Calculated properties

| formula | space group | case | method | remark | result |
|---|---|---|---|---|---|
| a-InGaO (In:Ga = 1:2) | - | O vacancy holding one H (charge 0; as H on metal; the missing O was bonded to 1 In and 2 Ga; nearest metals Ga at 1.6 Å, Ga at 1.7 Å, In at 2.9 Å, Ga at 3.1 Å and Ga at 3.2 Å) | HSE06 on r²SCAN geometries | not checked against measurements; a learned potential made the glass; this form is never the stable one in HSE06 | standard deviation of the complete electron paramagnetic resonance line shape from hyperfine coupling to indium, gallium and hydrogen nuclei 155.5 mT; standard deviation of the full EPR spectrum due to In, Ga and H hyperfine splittings excluding the largest-contributing nucleus 63.7 mT; spin participation ratio (as a fraction of a cell of about 180 atoms) 0.039 |
| CuI(ads) on Cu(111) | - | - | optB88-vdW//rev-vdW-DF2 | the same calculation in rev-vdW-DF2 missed its lab check on binding energies | harmonic Gibbs free energy of adsorption at 10 Pa and 200 °C -1.41 eV; harmonic Gibbs free energy of adsorption at 10 Pa and 300 °C -1.17 eV; harmonic Gibbs free energy of adsorption at 10 Pa and 400 °C -0.94 eV |
| Bi replacing Pb at the 180° (100) DW in tetragonal-phase PbTiO<sub>3</sub> | - | film lattice parameters a and b pinned to SrTiO<sub>3</sub>, defect charge +1, on site (0, 0, 0) of the non-polar prototype cell, one defect in every 65 Å² of wall plane, wall held planar throughout its motion | LDA on r²SCAN+rVV10 geometries | not checked against measurements; uncorrected for its images' field, which can attract the wall; may not be converged with the cell's length | easier-direction activation barrier for a domain-wall step across the defect 0.242 eV; energy barrier for the DW to step through the point defect, hard direction of motion 0.481 eV |
| gas-phase dissociation PH2(OMe)⁺ → PH(OMe) + H⁺ | - | - | ωB97M-V//ωB97X-D3(BJ) | not checked against measurements | E<sub>diss</sub> at 0 K 7.86 eV |
| isolated neutral Cu–W diatomic system | - | lowest electronic state found, head-on collision, vs. center-of-mass energy | scalar-relativistic PBE0 | not checked against measurements; lacks spin-orbit coupling, which matters here | r<sub>min</sub> at 1 eV 1.866 angstrom; r<sub>min</sub> at 3 eV 1.753 angstrom; r<sub>min</sub> at 10 eV 1.553 angstrom; r<sub>min</sub> at 30 eV 1.328 angstrom; r<sub>min</sub> at 100 eV 1.078 angstrom |
| wurtzite GaN with Lu on 8.33% of the cation sites | - | (0001) film at 0% biaxial strain, one quasi-random Ga44Lu4N48 cell, uniform polarization reversal through the layered hexagonal structure | LDA | not checked against measurements | energy barrier to polarisation reversal, ΔE<sub>b</sub> 514.3 meV per formula unit; ΔE(reversed − initial), same dopant site occupancy 0.0 meV per formula unit; P<sub>s</sub> along c (ΔP/2) 131.2 μC/cm² |
| brookite TiO2 with 2 Al for Ti and 2 Sb for Ti in 8 formula units | - | relaxed to zero stress, lowest-energy configuration sampled | PBEsol | the same calculation in r2SCAN+rVV10 missed its lab check; these methods wrongly put other TiO2 phases below rutile; the brookite cell's phonons weren't tested | total-energy difference (this phase minus rutile) 69.3 meV per formula unit |
| a-In–Ga–Zn–O with cation ratio In:Ga:Zn = 1:1:4 | - | Ga atom (neighbours O at 1.83, 1.85, 1.85 and 1.87 Å; nearest metal In at 2.86 Å; 3.19 Å from the defect) at interstitial H (charge 0; as H on metal; nearest metals Zn at 1.7 Å, Zn at 1.8 Å, Ga at 3.1 Å, Ga at 3.2 Å and Zn at 3.7 Å) | r2SCAN | a learned potential made the glass; the structure isn't a minimum in HSE06; this form is never the stable one in HSE06 | site-projected s spin magnetisation (PAW sphere) -0.002 electrons; p-projected spin density integrated over the atomic PAW sphere -0.003 electrons; d-orbital spin population in the atom's PAW sphere 0.003 electrons |
| CCCC(C)O adsorbed on Al-terminated theta-CuAl<sub>2</sub>(001) | - | - | r²SCAN+rVV10//rev-vdW-DF2 | the same calculation in rev-vdW-DF2 missed its lab check; the surface itself rearranges | formation energy referenced to gas-phase CH<sub>4</sub>, H<sub>2</sub>O and H<sub>2</sub> 8.85 eV |
| a Ge vacancy near the interface of pseudomorphic Si0.75Ge0.25 on Si(001) | - | 4.9 Å into the Si0.75Ge0.25 from interface 1, at a site bonded to 1 Ge + 3 Si, Fermi level at the VBM of Si0.75Ge0.25, against Ge | r2SCAN | one site in one model; not checked against measurements | formation energy for a defect charge of +2 4.06 eV; formation energy for a defect charge of +1 3.78 eV; formation energy for a defect charge of 0 3.55 eV; formation energy for a defect charge of -1 3.84 eV; formation energy for a defect charge of -2 4.35 eV |
| α-cristobalite SiO<sub>2</sub>(101) surface with a single-silanol density of 4.9 nm⁻² | - | reaction O-H* + SiMe3(OEt) → O-SiMe3* + EtOH (first ligand exchange), 1.63 nm² surface cell | transition-state theory on rev-vdW-DF2//r²SCAN+rVV10 | r2SCAN+rVV10 missed its lab check on barriers | log10(k/s⁻¹) from the adsorbed state at 100 °C -6.1; log10(k/s⁻¹) from the adsorbed state at 200 °C -2.4; log10(k/s⁻¹) from the adsorbed state at 300 °C -0.1; log10(k/s⁻¹) from the adsorbed state at 400 °C 1.6 |
| MgO | Fm-3m | P on Mg's site, charge +3, no free-carrier scattering, 1e20 defects/cm³ | r²SCAN + T-matrix and Boltzmann transport | this method missed its lab check on dopants that give free carriers | mode-averaged phonon scattering rate at 2 THz due solely to defect-induced mass disorder 0.0070 ns⁻¹; mode-averaged phonon scattering rate at 3 THz due solely to defect-induced mass disorder 0.040 ns⁻¹; mode-averaged phonon scattering rate at 4 THz due solely to defect-induced mass disorder 0.15 ns⁻¹; mode-averaged phonon scattering rate at 6 THz due solely to defect-induced mass disorder 1.4 ns⁻¹; mode-averaged phonon scattering rate at 8 THz due solely to defect-induced mass disorder 15 ns⁻¹; mode-averaged phonon scattering rate at 12 THz due solely to defect-induced mass disorder 4.8 ns⁻¹ |
| α-AlF<sub>3</sub>(01-12) with a single AlF<sub>3</sub> ad-unit | - | reaction Al(SCH3)3* → Al(SCH3)3(g) at the added Al atom (originally bonded to 5 F), 1.92 nm² surface cell | ωB97M-V//r²SCAN+rVV10 | not checked against measurements | energy to desorb the etch product 3.65 eV |
| cyclo-CCCH(O)CHCH_ads at the Ir(211) surface | - | - | rev-vdW-DF2 | this method missed its lab check | formation energy referenced to gas-phase H<sub>2</sub>O, CH<sub>4</sub> and H<sub>2</sub> 5.48 eV |
| wurtzite Al0.67Sc0.33N with In on 8.33% of the cation sites | - | stress-free, one quasi-random Al28Sc16In4N48 cell | r²SCAN+rVV10 | the same calculation in HSE06 missed its lab check | calculated bandgap (counting any defect levels) 3.55 eV |
| a-InGaZnO<sub>4</sub> model prepared by cooling at 3 K/ps | - | Zn atom (bonded to 4 O at 1.87 to 2.10 Å), no defects, quench #1 | r2SCAN | such values missed their lab check; a learned potential made the glass | C_Q(⁶⁷Zn) 24.2 MHz; quadrupolar asymmetry parameter η<sub>Q</sub> 0.67 |
| stack of SiO2 on relaxed Si0.5Ge0.5(001) | - | int. 2 | HISS | one small model of the interface; the alloy is an ordered stand-in; the same calculation in HSE06 missed its lab check | valence-band offset between Si<sub>0.5</sub>Ge<sub>0.5</sub> and amorphous SiO<sub>2</sub>, positive when the Si<sub>0.5</sub>Ge<sub>0.5</sub> VBM is higher 4.79 eV; conduction band edge offset between Si<sub>0.5</sub>Ge<sub>0.5</sub> and amorphous SiO<sub>2</sub> (positive when the Si<sub>0.5</sub>Ge<sub>0.5</sub> edge is lower) 2.58 eV |
| an O vacancy near the interface of SiO2 on the polar faces of GaN | - | 1.8 Å into the amorphous SiO2 from interface 2, the N face, (000-1), of GaN against SiO2, at a site bonded to 1 Ga + 1 Si | HISS | one site in one model; the defect moves or rebonds away from this site; not converged with the cell's size; the same calculation in HSE06 missed its lab check | disproportionation energy U_eff for 2 D^q → D^(q+1) + D^(q−1), q = +1 -1.44 eV |
| sinoite (disilicon dinitride oxide) | - | H–Al defect pair (H<sub>i</sub>–Al<sub>Si</sub>), charge +1, spin 1/2, about C1 symmetry, nucleus: Si with 1 O at 1.61 Å and 3 N at 1.70 to 1.77 Å, 1.77 Å from the atom with the most spin | PBEsol on HSE06 geometries | the isotropic part lacks core polarization | ²⁹Si isotropic hyperfine coupling constant 14.5 MHz; anisotropic part b of the silicon-29 hyperfine interaction (where A∥ = a + 2b) 0.15 MHz |
| hydroxylated m-ZrO<sub>2</sub>(-111) at a bridging OH coverage of 4.5 nm⁻² | - | N atom (in C9H24HfN3; bonded to 2 C and Hf, and to Zr of the surface; one of 2 alike) of the adsorbed product of the step O-H* + Hf(NEtMe)4 → O-Hf(NEtMe)3* + HNEtMe, adsorbate coverage of 0.75 per nm² | r²SCAN ΔSCF on r²SCAN+rVV10 geometries | its lab check passed, but had no case like this; the product may have lower forms | N 1s binding energy (referenced to the vacuum level of the adsorbate-free surface, calibrated to one measured line) 402.52 eV |
| bare Ru(0001) surface | - | MoCl5 adsorbed on a full inhibitor layer of (dimethylamino)trimethylsilane (bound by SiMe3(NMe2) → SiC5H14N* + ½ H2; 1.9 per nm²), less one molecule per cell,, 1.57 nm² surface unit cell, gas-phase pressure of 10 Pa | transition-state theory on r²SCAN+rVV10 | not checked against measurements; with estimated vibrations | log₁₀ of the equilibrium fractional surface coverage of the undissociated molecule at 400 °C, reactions excluded 0.0 |
| HfZrO4 | Pc | interstitial N, polar orthorhombic phase, Hf and Zr in alternate (001) planes, charge 0, spin 1/2, about C1 symmetry, nucleus: O with 2 Zr at 2.01 to 2.22 Å and 1 Hf at 2.14 Å, 2.53 Å from the atom with the most spin | HSE06 | - | isotropic ¹⁷O hyperfine constant A<sub>iso</sub> -9.92 MHz; axial component of the ¹⁷O hyperfine tensor, (A∥ − A<sub>iso</sub>)/2 -4.87 MHz; local spin population from Voronoi analysis 0.028 electrons; l = 0 projected spin population in the atom's PAW sphere 0.001 electrons; p-projected spin magnetization within the atom's PAW sphere 0.022 electrons |
| amorphous In-Ga-Zn oxide (In:Ga:Zn = 2:1:3) | - | O atom (neighbours Zn at 1.95 Å (which has 4 O), Zn at 2.02 Å (4 O), In at 2.14 Å (5 O), In at 2.35 Å (5 O)), defect-free, quenched sample 2 | r2SCAN | not checked against measurements; a learned potential made the glass | ΔE<sub>B</sub>(O 1s, initial state) with respect to the pristine-film O average 0.45 eV |
| gaseous InMe2Et | - | name: ethyldimethylindium | ωB97M-V//ωB97X-D3(BJ) | not checked against measurements | vertical ionization energy 8.65 eV; AIE 7.60 eV; AEA 0.24 eV; vertical detachment energy of the anion 0.99 eV |